With harmonic transition-state theory on rev-vdW-DF2, we obtain for the bond scission of adsorbed WO2(C2H5)Cl that gives WO2(C2H4)Cl* and H* on tungsten (110) (remark: this method missed its lab check on barriers) a log10 k_fwd (s⁻¹) at 200 °C of 4.0, a log10 k_fwd (s⁻¹) at 300 °C of 5.5, a log10 k_fwd (s⁻¹) at 400 °C of 6.5 and a log10 of the site-normalized backward rate constant in s⁻¹ at unit coverages, 300 °C of -1.9.
Calculations on the reaction SiH3Cl* → SiH3* + Cl* on Mo/Si-terminated tetragonal MoSi2(110) with harmonic transition-state theory on rev-vdW-DF2 (remark: this method missed its lab check on barriers; it probably has a faster way to split) yield a log10 k_fwd (s⁻¹) at 200 °C of 11.6, a log10 k_fwd (s⁻¹) at 300 °C of 11.8, a log10 k_fwd (s⁻¹) at 400 °C of 11.9, a log10 of the site-normalized backward rate constant in s⁻¹ at unit coverages, 300 °C of 10.5 and a log10 of the reactive sticking probability at 300 °C of 0.0.
With harmonic transition-state theory on optB88-vdW//rev-vdW-DF2, we obtain for the reaction C2H2* → 2 CH* on Mo(111) (remark: the same calculation in rev-vdW-DF2 missed its lab check on barriers; the saddle has no imaginary mode on a rigid slab) a log10 k_fwd (s⁻¹) at 200 °C of 4.4, a log10 k_fwd (s⁻¹) at 300 °C of 6.0, a log10 k_fwd (s⁻¹) at 400 °C of 7.2, a log10 of the site-normalized backward rate constant in s⁻¹ at unit coverages, 300 °C of 5.6 and a log10 of the reactive sticking probability at 300 °C of 0.0.
With harmonic transition-state theory on rev-vdW-DF2, we obtain for the reaction CH3C(O)CHC(O)O* → CH3C(O)CHCO* + O* on Cu(111) (remark: this method missed its lab check on barriers) a log10 k_fwd (s⁻¹) at 200 °C of 1.1, a log10 k_fwd (s⁻¹) at 300 °C of 3.3, a log10 k_fwd (s⁻¹) at 400 °C of 4.9 and a log10 of the site-normalized backward rate constant in s⁻¹ at unit coverages, 300 °C of 10.5.
With harmonic transition-state theory on RPBE//rev-vdW-DF2, we obtain for the reaction H2* + Cl* → HCl* + H* on Al-terminated θ-CuAl2(001) a lg(k_f/s⁻¹) at 200 °C, site-normalised, unit coverages of -6.4, a lg(k_f/s⁻¹) at 300 °C, site-normalised, unit coverages of -3.7, a lg(k_f/s⁻¹) at 400 °C, site-normalised, unit coverages of -1.8 and a log10 of the site-normalized backward rate constant in s⁻¹ at unit coverages, 300 °C of 9.9.
Calculations on the step NH2* + O* → NH* + OH* on the Al-terminated γ-TiAl(110) surface with harmonic transition-state theory on r2SCAN+rVV10//rev-vdW-DF2 (remark: the same calculation in rev-vdW-DF2 missed its lab check on barriers; the saddle has no imaginary mode on a rigid slab; a lower minimum lies just before the saddle; the slab's lower magnetic state isn't used) yield a lg(k_f/s⁻¹) at 200 °C, site-normalised, unit coverages of 2.1, a lg(k_f/s⁻¹) at 300 °C, site-normalised, unit coverages of 3.9 and a lg(k_f/s⁻¹) at 400 °C, site-normalised, unit coverages of 5.2.
Calculations on the reaction Ru(CH3NC(CH2)NCH3)(Me-amd)(CO)2* → Ru(Me-amd)(CO)2* + CH3NC(CH2)NCH3* on Ru(10-11) (Me-amd: N,N'-dimethylacetamidinate) with harmonic transition-state theory on optB88-vdW//rev-vdW-DF2 (remark: the same calculation in rev-vdW-DF2 missed its lab check on barriers) yield a log10 k_fwd (s⁻¹) at 200 °C of 7.4, a log10 k_fwd (s⁻¹) at 300 °C of 8.4, a log10 k_fwd (s⁻¹) at 400 °C of 9.2 and a log10 of the site-normalized backward rate constant in s⁻¹ at unit coverages, 300 °C of -0.6.
With harmonic transition-state theory on r2SCAN+rVV10//rev-vdW-DF2, we obtain for the dissociation step *Ni(CO)2 → *Ni(CO) + *CO on the (110) facet of NiAl terminated by both Al and Ni (remark: the same calculation in rev-vdW-DF2 missed its lab check on barriers) a log10 k_fwd (s⁻¹) at 200 °C of 7.0, a log10 k_fwd (s⁻¹) at 300 °C of 8.0, a log10 k_fwd (s⁻¹) at 400 °C of 8.8 and a log10 of the site-normalized backward rate constant in s⁻¹ at unit coverages, 300 °C of 11.0.
With harmonic transition-state theory on rev-vdW-DF2, we obtain for PH* → H* + P* on Ni-terminated δ-Ni2Si(100) (b < a < c setting) (remark: this method missed its lab check on barriers) a log10 k_fwd (s⁻¹) at 200 °C of 12.7, a log10 k_fwd (s⁻¹) at 300 °C of 12.8 and a log10 k_fwd (s⁻¹) at 400 °C of 12.9.
With harmonic transition-state theory on RPBE//rev-vdW-DF2, we obtain for the surface step Rh(CH3)Cl2* + H* → RhCl2* + CH4* on the (111) face of rhodium a lg(k_f/s⁻¹) at 200 °C, site-normalised, unit coverages of 8.5, a lg(k_f/s⁻¹) at 300 °C, site-normalised, unit coverages of 9.2, a lg(k_f/s⁻¹) at 400 °C, site-normalised, unit coverages of 9.8 and a log10 of the site-normalized backward rate constant in s⁻¹ at unit coverages, 300 °C of 3.8.
With harmonic transition-state theory on RPBE//rev-vdW-DF2, we obtain for the loss of one F atom from adsorbed AlHF to the Al/Ir-terminated IrAl(110) surface, leaving AlH* and F* (remark: a bond is so stretched that an adsorbate may be little more than its pieces) a log10 k_fwd (s⁻¹) at 200 °C of -5.7, a log10 k_fwd (s⁻¹) at 300 °C of -2.5 and a log10 k_fwd (s⁻¹) at 400 °C of -0.3.
Calculations on Al–Br scission in adsorbed Al(CH3CH(CH2)CH3)3Br yielding surface-bound Al(CH3CH(CH2)CH3)3 and Br fragments on Al/Sc-terminated Al3Sc(111) with harmonic transition-state theory on r2SCAN+rVV10//rev-vdW-DF2 (remark: the same calculation in rev-vdW-DF2 missed its lab check on barriers; only an estimate, as no saddle converged) yield a log10 k_fwd (s⁻¹) at 200 °C of 9.0, a log10 k_fwd (s⁻¹) at 300 °C of 9.7, a log10 k_fwd (s⁻¹) at 400 °C of 10.2 and a log10 of the site-normalized backward rate constant in s⁻¹ at unit coverages, 300 °C of 6.2.
Calculations on the reaction Ir(EtCp)(cod)* → Ir(cod)* + (EtCp)* on Ir(111) precovered with 3.7 NH per nm² (1.61 nm² cell, cod: 1,5-cyclooctadiene) with harmonic transition-state theory on RPBE//rev-vdW-DF2 (remark: the search may have missed a lower arrangement of the layer; the saddle is mainly another motion than the bond's breaking; may be too fast, as any rise to the separated fragments isn't counted; the reactant is unbound in this method, so this means little) yield a log10 k_fwd (s⁻¹) at 200 °C of -7.0, a log10 k_fwd (s⁻¹) at 300 °C of -3.5 and a log10 k_fwd (s⁻¹) at 400 °C of -1.0.
Calculations on the reaction Al(EtCp)Cl* → Al(EtCp)* + Cl* on Al-terminated RuAl(100) with harmonic transition-state theory on rev-vdW-DF2 (remark: this method missed its lab check on barriers) yield a log10 k_fwd (s⁻¹) at 200 °C of 9.0, a log10 k_fwd (s⁻¹) at 300 °C of 9.7 and a log10 k_fwd (s⁻¹) at 400 °C of 10.1.
With harmonic transition-state theory on optB88-vdW//rev-vdW-DF2, we obtain for CH3OH* → CH3O* + H* on the Si-terminated Mo3Si(110) surface (remark: the same calculation in rev-vdW-DF2 missed its lab check on barriers) a log10 k_fwd (s⁻¹) at 200 °C of 6.1, a log10 k_fwd (s⁻¹) at 300 °C of 7.3, a log10 k_fwd (s⁻¹) at 400 °C of 8.2, a log10 of the site-normalized backward rate constant in s⁻¹ at unit coverages, 300 °C of 3.5 and a log10 of the reactive sticking probability at 300 °C of -2.9.
With harmonic transition-state theory on RPBE//rev-vdW-DF2, we obtain for transfer of one H atom from adsorbed cyclo[CH2CH2CH2CH2CHCH] to the surface, giving cyclo[CH2CH2CH2CHCHCH]*, on the aluminum-terminated (110) facet of Al3Ti (remark: the reactant is unbound in this method, so this means little) a log10 k_fwd (s⁻¹) at 200 °C of -0.9, a log10 k_fwd (s⁻¹) at 300 °C of 1.4 and a log10 k_fwd (s⁻¹) at 400 °C of 3.0.
Calculations on the reaction Ni(CH3N(CH3)CHCH(CH3)O)* → Ni* + CH3N(CH3)CHCH(CH3)O* on Ni/Si-terminated NiSi(111) with harmonic transition-state theory on r2SCAN+rVV10//rev-vdW-DF2 (remark: the same calculation in rev-vdW-DF2 missed its lab check on barriers) yield a log10 k_fwd (s⁻¹) at 200 °C of 5.3, a log10 k_fwd (s⁻¹) at 300 °C of 6.8, a log10 k_fwd (s⁻¹) at 400 °C of 7.9 and a log10 of the site-normalized backward rate constant in s⁻¹ at unit coverages, 300 °C of 5.9.
With harmonic transition-state theory on RPBE//rev-vdW-DF2, we obtain for CHOH* decomposition to HCO* + H* on the Si termination of C49-TiSi2(021) in the a < c < b cell setting a log10 k_fwd (s⁻¹) at 200 °C of 10.9, a log10 k_fwd (s⁻¹) at 300 °C of 11.3, a log10 k_fwd (s⁻¹) at 400 °C of 11.6 and a log10 of the site-normalized backward rate constant in s⁻¹ at unit coverages, 300 °C of 4.0.
With harmonic transition-state theory on optB88-vdW//rev-vdW-DF2, we obtain for the reaction Rh(C2H4)2(Cp)* → Rh(C2H4)(Cp)* + C2H4* on Al/Rh-terminated RhAl(110) (remark: the same calculation in rev-vdW-DF2 missed its lab check on barriers; only an estimate, as no saddle converged) a log10 k_fwd (s⁻¹) at 200 °C of 0.6, a log10 k_fwd (s⁻¹) at 300 °C of 3.2, a log10 k_fwd (s⁻¹) at 400 °C of 5.0, a log10 of the site-normalized backward rate constant in s⁻¹ at unit coverages, 300 °C of -9.3 and a log10 of the reactive sticking probability at 300 °C of -7.1.
With harmonic transition-state theory on rev-vdW-DF2, we obtain for the elementary step AlH2(N(CH3)3)* → AlH2* + N(CH3)3* over the Al/Co-terminated CoAl(110) slab (remark: this method missed its lab check on barriers) a log10 k_fwd (s⁻¹) at 200 °C of 5.5, a log10 k_fwd (s⁻¹) at 300 °C of 6.9, a log10 k_fwd (s⁻¹) at 400 °C of 7.8 and a log10 of the site-normalized backward rate constant in s⁻¹ at unit coverages, 300 °C of 9.2.
Calculations on the reaction chd* → cyclo[CH2CHCHCHCHCH]* + H* on Si-terminated tetragonal WSi2(112) (chd: 1,3-cyclohexadiene) with harmonic transition-state theory on optB88-vdW//rev-vdW-DF2 (remark: the same calculation in rev-vdW-DF2 missed its lab check on barriers) yield a log10 k_fwd (s⁻¹) at 200 °C of 0.9, a log10 k_fwd (s⁻¹) at 300 °C of 3.3, a log10 k_fwd (s⁻¹) at 400 °C of 4.9, a log10 of the site-normalized backward rate constant in s⁻¹ at unit coverages, 300 °C of 2.8 and a log10 of the reactive sticking probability at 300 °C of 0.0.
With harmonic transition-state theory on optB88-vdW//rev-vdW-DF2, we obtain for Ta(CH3)2Cl* dissociation to Ta(CH3)Cl* + CH3* on Al3Ta(110)-Al (remark: the same calculation in rev-vdW-DF2 missed its lab check on barriers; the saddle is mainly another motion than the bond's breaking) a log10 k_fwd (s⁻¹) at 200 °C of 8.1, a log10 k_fwd (s⁻¹) at 300 °C of 9.1, a log10 k_fwd (s⁻¹) at 400 °C of 9.8 and a log10 of the site-normalized backward rate constant in s⁻¹ at unit coverages, 300 °C of 7.4.
Calculations on the rearrangement of adsorbed Ta(NH)Br to adsorbed Ta(HBr)N on the N-terminated (10-11) surface of ε-TaN with harmonic transition-state theory on optB88-vdW//rev-vdW-DF2 (remark: the same calculation in rev-vdW-DF2 missed its lab check on barriers) yield a log10 k_fwd (s⁻¹) at 200 °C of -15.5, a log10 k_fwd (s⁻¹) at 300 °C of -10.4, a log10 k_fwd (s⁻¹) at 400 °C of -6.9 and a log10 k_r (s⁻¹) for the reverse reaction at 300 °C of 8.5.
Calculations on the reaction CNH* → NH* + C* on Mo/N-terminated β-Mo2N(001) with harmonic transition-state theory on rev-vdW-DF2 (remark: this method missed its lab check on barriers; the program warned about an electronic state; the saddle has no imaginary mode on a rigid slab) yield a log10 k_fwd (s⁻¹) at 200 °C of -1.8, a log10 k_fwd (s⁻¹) at 300 °C of 0.8 and a log10 k_fwd (s⁻¹) at 400 °C of 2.6.